Simulation summary

LDA+SOC predicts that La substituting for Y in YB2C2 (P4/mbm) (1 in 8) has an electronic density of states near the Fermi level (within about 0.4 eV) of 0.171 states/eV per atom. r²SCAN predicts that silicon-site arsenic (AsSi) (site 2 of 3) in monoclinic Ir2Pt2GeSi3 (No. 6) (doped with 8.33% arsenic) has an electronic density of states near the Fermi level (within about 0.4 eV) of 0.160 states/eV per atom. GGA-PBE gives carbon-site arsenic (AsC) (site 4 of 4) in trigonal SnSi5C4Ge2 (No. 156) (1-in-12 replacement) an electronic density of states near the Fermi level (within about 0.4 eV) of 0.173 states/eV per atom. DFT-LDA gives ruthenium-site iron (FeRu) in tetragonal Ru2ZnSi (No. 123) (doped with 25% iron) an electronic density of states near the Fermi level (within about 0.4 eV) of 0.791 states/eV per atom, a spin polarisation near the Fermi level of -30.15 %, a total magnetic moment per cell of 1.474 Bohr magnetons and a maximum spin magnetic moment on a single atom of 1.035 Bohr magnetons. DFT-LDA gives carbon-site arsenic (AsC) in hexagonal Si2GeC (No. 186) (1-in-8 replacement) an electronic density of states near the Fermi level (within about 0.4 eV) of 0.183 states/eV per atom. DFT-LDA predicts that a neutral tantalum-site vacancy (VTa) (next to 9 Ge and 1 Si) in monoclinic Ta3Ge5Si (No. 5) (27-atom host supercell) has an electronic density of states near the Fermi level (within about 0.4 eV) of 0.339 states/eV per atom. DFT-LDA predicts that orthorhombic Ta3Al5 (No. 47) (+1.2% biaxial strain in the (010) plane) has an electronic density of states near the Fermi level (within about 0.4 eV) of 0.494 states/eV per atom. DFT-LDA gives a neutral molybdenum-site vacancy (VMo) (site 2 of 2) in delta3-molybdenum mononitride (32-atom host supercell) an electronic density of states near the Fermi level (within about 0.4 eV) of 0.429 states/eV per atom. DFT-LDA predicts that tetragonal TiTaNb2C4 (No. 99) has an electronic density of states near the Fermi level (within about 0.4 eV) of 0.340 states/eV per atom. GGA-PBE gives trigonal Ag2CdTiO4 (No. 164) an electronic density of states near the Fermi level (within about 0.4 eV) of 0.709 states/eV per atom. rVV10 predicts that titanium-site tantalum (TaTi) (site 2 of 2) in rhombohedral WTi3C4 (No. 166) (1-in-12 replacement) has an electronic density of states near the Fermi level (within about 0.4 eV) of 0.307 states/eV per atom. PW91 predicts that a neutral vanadium-site vacancy (v_V) in hexagonal VMoN2 (No. 187) (32-atom host supercell) has an electronic density of states near the Fermi level (within about 0.4 eV) of 0.490 states/eV per atom. GGA-PBE gives cubic Hf3InN4 (No. 221) an electronic density of states near the Fermi level (within about 0.4 eV) of 0.288 states/eV per atom. rev-vdW-DF2 predicts that RhAsI (P3m1) has an electronic density of states near the Fermi level (within about 0.4 eV) of 0.451 states/eV per atom. revPBE gives bcc tantalum an electronic density of states near the Fermi level (within about 0.4 eV) of 1.281 states/eV per atom. GGA-PBEsol gives Ge substituting for Si in orthorhombic PtSi (Pnma) (25% Ge) an electronic density of states near the Fermi level (within about 0.4 eV) of 0.250 states/eV per atom. GGA-PBE predicts that trigonal NbTiN2 (No. 156) has an electronic density of states near the Fermi level (within about 0.4 eV) of 0.620 states/eV per atom. LAK predicts that a neutral O interstitial in Mg (Fm-3m) (27-atom cell) has an electronic density of states near the Fermi level (within about 0.4 eV) of 0.424 states/eV per atom. r2SCAN+rVV10 gives P substituting for C (site 1 of 4) in GeSi2C2Sn (P3m1) (1 in 12) an electronic density of states near the Fermi level (within about 0.4 eV) of 0.126 states/eV per atom. GGA-PBEsol gives a neutral vacancy (VAg) in face-centered cubic silver (27-atom host supercell) (remark: doubtful) an electronic density of states near the Fermi level (within about 0.4 eV) of 0.337 states/eV per atom. r²SCAN gives indium-site cadmium (CdIn) in rhombohedral ScInZr2N4 (No. 160) (1-in-4 replacement) an electronic density of states near the Fermi level (within about 0.4 eV) of 0.180 states/eV per atom. revPBE gives monoclinic MnCo3Pt2Ni2 (No. 12) an electronic density of states near the Fermi level (within about 0.4 eV) of 1.042 states/eV per atom, a spin polarisation near the Fermi level of -41.74 % and a maximum spin magnetic moment on a single atom of 3.144 Bohr magnetons. DFT-LDA predicts that monoclinic HfTiN2 (No. 12) has an electronic density of states near the Fermi level (within about 0.4 eV) of 0.387 states/eV per atom. GGA-PBEsol predicts that aluminum-site tin (SnAl) in rhombohedral MgAl (No. 166) (1-in-16 replacement) has an electronic density of states near the Fermi level (within about 0.4 eV) of 0.439 states/eV per atom.